crystal	symmetry	case	method	remark	highest phonon wavenumber at q = 0 (without LO–TO splitting) [1/cm]
cubic Zr6AuZn	Pm-3	-	PET-OMat-S (machine-learned potential)	without LO-TO splitting	234
triclinic C16H22Br6F2N2Pb	P-1	-	LDA	without LO-TO splitting	3105
rhombohedral Nb2Mn3Mo	R-3m	-	PBEsol	without LO-TO splitting	361
C36H30N4	P-1	at 2 GPa	HSE06+D3(BJ)	without LO-TO splitting	3285
rhombohedral CaSn2Bi2	R-3m	-	PET-OMAD-S (machine-learned potential)	without LO-TO splitting	142
AgNaIn2Te4	I-4	-	PET-OMat-S+D3(BJ) (machine-learned potential)	without LO-TO splitting	190
monoclinic C6H6Te6	P21/c	-	rVV10	without LO-TO splitting	3017
ScNi2	Fd-3m	at 2.5 GPa	r2SCAN	without LO-TO splitting	340
orthorhombic Mn4Ni3Al	Immm	-	MACE-MPA-0 (machine-learned potential)	doubtful: it relaxed to a cell whose proportions differ from the given one's by over 8%; without LO-TO splitting	256
CaZrN2	R-3m	-	r2SCAN	without LO-TO splitting	615
rhombohedral RuAuF6	R-3m	-	SevenNet-0 (machine-learned potential)	without LO-TO splitting	628
ZnCoSe2	P-4m2	-	r2SCAN+rVV10	not the ground state; without LO-TO splitting	250
tetragonal BaPtSi3	I4mm	-	HSE06	doubtful: differences from other cells or methods may come from unequal k-meshes, smearings or other settings; without LO-TO splitting	350
triclinic ordered Mg5N2Se0.5S1.5	P1	-	PBEsol	without LO-TO splitting	547
monoclinic As3N5	C2/c	-	PBEsol	without LO-TO splitting	1212
orthorhombic ZrSiC2	Pmc21	-	PET-MAD-S 1.6 (machine-learned potential)	without LO-TO splitting	834
SrRh2S6	P-31m	-	r2SCAN	without LO-TO splitting	321
trigonal CoNi4Al5	P3m1	-	MACE-MPA-0 (machine-learned potential)	without LO-TO splitting	355
trigonal SnCu2Zn3O6	P31m	-	MACE-MPA-0 (machine-learned potential)	without LO-TO splitting	528
orthorhombic La4RuZn3	Pmm2	-	SevenNet-l3i5 (machine-learned potential)	without LO-TO splitting	152
trigonal Ti6Sc2N	P-3m1	-	PET-OMAD-S (machine-learned potential)	without LO-TO splitting	555
triclinic C10H12O8	P-1	under an applied pressure of 6 GPa	PET-OMat-S+D3(BJ) (machine-learned potential)	doubtful: it relaxed to a cell whose proportions differ from the given one's by over 8%; without LO-TO splitting	3194
trigonal CdZn5S5Se	P3m1	-	PET-OMAD-S (machine-learned potential)	without LO-TO splitting	347
TiTa2Ge6	C222	-	PET-OMat-S (machine-learned potential)	without LO-TO splitting	274